crystal	symmetry	method	result
AlMn3Y2(0001) surface	R-3m	r2SCAN meta-GGA	γ_surf 1.45 J/m^2
ordered Sc0.4Ga0.6N	Pmn21	r2SCAN meta-GGA	computed min. direct gap 0.56 eV